DFT results

diamond cubic Si (#227), substitutional Ge complexed with substitutional Zn, charge +1, spin 3/2, about C3v symmetry, nucleus: Si with 4 Si at 2.35 to 2.36 Å, 3.82 Å from the atom with the most spin, mean of 3 alike | DD-PBE0 on HSE06 geometries (remark: the ground state is unsure; probably depends on the cell's size; sensitive to the k-mesh) | site spin magnetisation (Voronoi-cell integration) 0.037 electrons
monoclinic HfO2 (#14), Al substituting for Hf complexed with N substituting for O, charge +3, spin 1/2, on the O site with 3 Hf at a mean 2.08 Å, about C1 symmetry, nucleus: Hf with 7 O at 2.05 to 2.29 Å, 3.21 Å from the atom with the most spin | DD-PBE0 on HSE06 geometries | site spin magnetisation (Voronoi-cell integration) 0.011 electrons
4H-SiC (P63mc), C on Si's site next to interstitial H, 4H polytype, charge 0, spin 1/2, on the hexagonal site of Si, about Cs symmetry, nucleus: Si with 4 C at 1.88 to 2.00 Å, 3.19 Å from the atom with the most spin | DFT-HSE06 | site spin magnetisation (Voronoi-cell integration) 0.037 electrons | l = 0 projected spin population in the atom's PAW sphere 0.009 electrons | p-projected spin magnetization within the atom's PAW sphere 0.018 electrons | integrated d spin density inside the atomic PAW sphere 0.001 electrons